First-principles data

| formula | system | method | remark | result |
|---|---|---|---|---|
| F-43m SiGe host with boron incorporated at 3.7% of the silicon lattice positions (8.7×10²⁰ cm⁻³) | neutral dopants arranged periodically in an ordered alloy, fixed undoped r2SCAN cell, without spin-orbit interaction | DFT-r2SCAN | not checked against measurements | energy of the conduction valley at L relative to the band edge (undoped host) 0.421 eV; change on doping in the energy of the conduction valley at L relative to the band edge -0.034 eV |
| F-43m SiGe host with gallium incorporated at 3.12% of the germanium lattice positions (7.3×10²⁰ cm⁻³) | neutral dopants arranged periodically in an ordered alloy, fixed undoped r2SCAN cell, without spin-orbit interaction | TASK on r2SCAN geometries | not checked against measurements | energy of the conduction valley at L relative to the band edge (undoped host) 0.541 eV; change on doping in the energy of the conduction valley at L relative to the band edge 0.013 eV |
| GaAs (F-43m) with Mg on 6.25% of the Ga sites (1.4×10²¹ cm⁻³) | periodic array of neutral dopants, at the undoped r2SCAN lattice, no spin-orbit coupling | TASK on r2SCAN geometries | not checked against measurements | energy of the conduction valley at L relative to the band edge (undoped host) 0.340 eV; change on doping in the energy of the conduction valley at L relative to the band edge -0.048 eV |
| GaAs (F-43m) with O on 1.56% of the As sites (3.4×10²⁰ cm⁻³) | periodic array of neutral dopants, at the undoped r2SCAN lattice, no spin-orbit coupling | LAK on r2SCAN geometries | not checked against measurements | energy of the conduction valley at L relative to the band edge (undoped host) 0.271 eV |
| SiGe (F-43m) with Bi on 6.25% of the Ge sites (1.5×10²¹ cm⁻³) | ordered alloy, periodic array of neutral dopants, at the undoped r2SCAN lattice, no spin-orbit coupling | HSE06 on r2SCAN geometries | not checked against measurements | energy of the conduction valley at L relative to the band edge (undoped host) 0.426 eV; change on doping in the energy of the conduction valley at L relative to the band edge 0.072 eV |
| GaAs (F-43m) with Sn on 1.56% of the Ga sites (3.4×10²⁰ cm⁻³) | periodic array of neutral dopants, at the undoped r2SCAN lattice, no spin-orbit coupling | TASK on r2SCAN geometries | not checked against measurements | energy of the conduction valley at L relative to the band edge (undoped host) 0.338 eV; change on doping in the energy of the conduction valley at L relative to the band edge 0.016 eV |
| F-43m SiGe host with bismuth incorporated at 1.56% of the germanium lattice positions (3.7×10²⁰ cm⁻³) | neutral dopants arranged periodically in an ordered alloy, fixed undoped r2SCAN cell, without spin-orbit interaction | HSE06 on r2SCAN geometries | not checked against measurements | energy of the conduction valley at L relative to the band edge (undoped host) 0.427 eV; change on doping in the energy of the conduction valley at L relative to the band edge 0.011 eV |
| SiGe (F-43m) with a substitutional nitrogen concentration of 1.5×10²¹ cm⁻³ (6.25% of the germanium sublattice) | ordered alloy phase, neutral dopant superlattice, r2SCAN cell parameters of the undoped host, 3m symmetry at the dopant, SOC excluded | LAK on r2SCAN geometries | not checked against measurements; another form is close in energy, and other methods may prefer it | energy of the conduction valley at L relative to the band edge (undoped host) 0.451 eV |
| SiGe (F-43m) with Al on 3.12% of the Si sites (7.3×10²⁰ cm⁻³) | ordered alloy, periodic array of neutral dopants, at the undoped r2SCAN lattice, no spin-orbit coupling | TASK on r2SCAN geometries | not checked against measurements | energy of the conduction valley at L relative to the band edge (undoped host) 0.541 eV; change on doping in the energy of the conduction valley at L relative to the band edge 0.023 eV |
| SiGe (F-43m) with Bi on 0.926% of the Ge sites (2.2×10²⁰ cm⁻³) | ordered alloy, periodic array of neutral dopants, at the undoped r2SCAN lattice, no spin-orbit coupling | LAK on r2SCAN geometries | not checked against measurements | energy of the conduction valley at L relative to the band edge (undoped host) 0.451 eV; change on doping in the energy of the conduction valley at L relative to the band edge 0.020 eV |
| F-43m SiGe host with tin incorporated at 1.56% of the silicon lattice positions (3.7×10²⁰ cm⁻³) | neutral dopants arranged periodically in an ordered alloy, fixed undoped r2SCAN cell, without spin-orbit interaction | HSE06 on r2SCAN geometries | not checked against measurements | energy of the conduction valley at L relative to the band edge (undoped host) 0.427 eV; change on doping in the energy of the conduction valley at L relative to the band edge 0.000 eV |
| F-43m SiGe host with tin incorporated at 0.926% of the silicon lattice positions (2.2×10²⁰ cm⁻³) | neutral dopants arranged periodically in an ordered alloy, fixed undoped r2SCAN cell, without spin-orbit interaction | DFT-r2SCAN | not checked against measurements | energy of the conduction valley at L relative to the band edge (undoped host) 0.421 eV; change on doping in the energy of the conduction valley at L relative to the band edge -0.001 eV |
| F-43m SiGe host with carbon incorporated at 1.56% of the silicon lattice positions (3.7×10²⁰ cm⁻³) | neutral dopants arranged periodically in an ordered alloy, fixed undoped r2SCAN cell, without spin-orbit interaction | LAK on r2SCAN geometries | not checked against measurements | energy of the conduction valley at L relative to the band edge (undoped host) 0.451 eV; change on doping in the energy of the conduction valley at L relative to the band edge -0.010 eV |
| SiGe (F-43m) with Al on 3.12% of the Ge sites (7.3×10²⁰ cm⁻³) | ordered alloy, periodic array of neutral dopants, at the undoped r2SCAN lattice, no spin-orbit coupling | HSE06 on r2SCAN geometries | not checked against measurements | energy of the conduction valley at L relative to the band edge (undoped host) 0.427 eV; change on doping in the energy of the conduction valley at L relative to the band edge 0.025 eV |
| GaAs (F-43m) with Bi on 6.25% of the As sites (1.4×10²¹ cm⁻³) | periodic array of neutral dopants, at the undoped r2SCAN lattice, no spin-orbit coupling | DFT-r2SCAN | not checked against measurements | energy of the conduction valley at L relative to the band edge (undoped host) 0.411 eV; change on doping in the energy of the conduction valley at L relative to the band edge -0.019 eV |
| F-43m GaAs host with nitrogen incorporated at 3.12% of the arsenic lattice positions (6.9×10²⁰ cm⁻³) | periodic charge-neutral doping, pristine r2SCAN lattice constants, SOC not included | TASK on r2SCAN geometries | not checked against measurements | energy of the conduction valley at L relative to the band edge (undoped host) 0.337 eV; change on doping in the energy of the conduction valley at L relative to the band edge 0.639 eV |